r2SCAN+rVV10 gives a freestanding HfO2 membrane with (001) faces and 12 cation layers, derived from the monoclinic P21/c polymorph (uncovered surfaces) (remark: not checked against measurements) a mean Bader charge of the cations in cation layer 1, counted inward from the surface and averaged over the two faces of 2.59 e, a mean Bader charge of the cations in cation layer 2, counted inward from the surface and averaged over the two faces of 2.65 e, a mean Bader charge of the cations in cation layer 3, counted inward from the surface and averaged over the two faces of 2.65 e, a mean Bader charge of the cations in cation layer 4, counted inward from the surface and averaged over the two faces of 2.65 e, a mean Bader charge of the cations in cation layer 5, counted inward from the surface and averaged over the two faces of 2.65 e and a mean Bader charge of the cations in cation layer 6, counted inward from the surface and averaged over the two faces of 2.65 e.
DFT (PBEsol) gives the Mo monomer on Cu(100) with a quarter of the first-layer atoms replaced by Au (remark: the same calculation in r2SCAN+rVV10 missed its lab check on metal adatoms; the adatom is metastable, as it's lower once it enters or rearranges the surface; the added element's arrangement is assumed) an Eb of the adatom relative to the free atom (negative = bound) of -3.103 eV.
RPBE ΔSCF on r2SCAN+rVV10 geometries gives a C atom (bonded to 3 H and C; one of 3 alike) of gaseous triethylaluminium (AlEt3) (isolated molecular species) (remark: its lab check passed, but lacked some of these elements) a C 1s binding energy (referenced to the vacuum level, calibrated to one measured line) of 290.30 eV and a shift in C 1s core ionisation energy relative to carbon attached to 4 H in CH4 gas of -0.54 eV.
LAK on r2SCAN geometries gives a Zn atom (bonded to 4 O at 1.92 to 2.08 Å) in amorphous In-Ga-Zn oxide (In:Ga:Zn = 5:1:6) (defect-free, quenched sample 2) (remark: such values missed their lab check; a learned potential made the glass) a ⁶⁷Zn NQCC (C_Q) of -22.8 MHz.
hybrid DFT (HSE06) gives V_O defect in the interface region of a-HfO2 on a-InGaZnO4 (4.0 Å from interface 1 in a-InGaZnO4, coordinated by 3 Ga) (remark: one site in one model) a total spin moment in charge state 0 of 0.00 Bohr magnetons and a shortest Ga···Ga separation across the vacancy, charge state 0 of 2.53 Å.
r2SCAN + Boltzmann transport with a constant mean free path predicts that antiperovskite CdNi3N (after r2SCAN structural relaxation) (remark: not checked against measurements) has a [ρ(B) − ρ(0)]/ρ(0) (orbital, B ⊥ J, mean of three axes, Bλ = 100 T nm) of 1.0 %, a [ρ(B) − ρ(0)]/ρ(0) (orbital, B ⊥ J, mean of three axes, Bλ = 1000 T nm) of 28 %, a three-axis-averaged longitudinal orbital magnetoresistance at Bλ = 100 T·nm of 0.40 % and a three-axis-averaged longitudinal orbital magnetoresistance at Bλ = 1000 T·nm of 6.7 %.
DD-RSH-CAM + a hydrogenic model with r2SCAN's band mass predicts that an interstitial lithium atom in 2H-tungsten(IV) selenide (remark: a lower state may be missing; this method missed its lab check) has a donor level (+/0) above Ev of 1.45 eV and a donor level (+/0) below Ec of 0.06 eV.
DFT (r2SCAN) predicts that an O atom (bonded to 1 Ga and 3 Zn; 2.85 Å from the defect) at interstitial H (charge -1; as H on metal; nearest metals Zn at 1.6 Å, Ga at 2.4 Å, Zn at 2.8 Å, Zn at 2.9 Å and Zn at 3.0 Å) in a-InGaZnO (In:Ga:Zn = 1:3:6) (remark: such values missed their lab check; a learned potential made the glass; usually not the lowest form at this charge) has a nuclear quadrupole coupling constant C_Q of ¹⁷O of 2.16 MHz and an electric field gradient asymmetry parameter of 0.59.
r2SCAN-D4/SMD//B3LYP-D4 predicts that the aqueous cleavage of the Si-Si bond of SiH(OSiH3)2-SiH3 (a cluster model of silicon's native oxide) by HF2⁻ (3 further explicit waters, etchant at 1 mol/L, associative path) (remark: this method missed its lab check; the change with temperature is unreliable; rough, as its top isn't a saddle) has a base-10 logarithm of the per-bond Eyring rate in s⁻¹ at 80 °C and an etchant concentration of 1 mol L⁻¹ of 2.5.
HSE06 on r2SCAN geometries gives an O atom (bonded to 1 In and 2 Ga at 1.89 to 2.15 Å) in reduced-density amorphous InGaZnO4 (ρ = 4.75 g cm⁻³) (pristine structure from quench run 2) (remark: such values missed their lab check; a learned potential made the glass) a nuclear quadrupole coupling constant C_Q of ¹⁷O of 4.09 MHz.
DFT (r2SCAN) predicts that an O atom (bonded to 1 In, 1 Ga and 1 Zn; 2.95 Å from the defect) at interstitial H (charge -1; as a hydroxyl; nearest metals Zn at 2.5 Å, Zn at 2.6 Å, Ga at 2.7 Å, In at 2.8 Å and Ga at 3.0 Å) in a-InGaZnO (In:Ga:Zn = 2:1:1) (remark: not checked against measurements; a learned potential made the glass; the structure isn't a minimum in HSE06; metals trap two of the electrons, and in HSE06 such forms are almost never as stable as charge +1; includes a lasting rearrangement of the glass; without the cell's charged background, about 0.2 eV higher per unit of positive charge; with the core hole its sign may differ) has an O 1s binding energy shift without final-state effects, relative to the O average in the defect-free film of -0.33 eV and an initial-state O 1s core-level binding energy shift relative to the same atom in the defect-free structure of -0.20 eV.
r2SCAN+rVV10 gives a T-phase (P4mm) PbTiO3 (001) layer between two grounded Pt (001) contacts (17 cation planes thick, ending in TiO2, fcc Pt strained to fit the film, abrupt single-domain model, with Sn in place of all the outermost cations at its top interface, polarized away from the top interface) (remark: not checked against measurements) a through-thickness electric field in the film (positive along P, negative against it) of -0.5 MV/cm.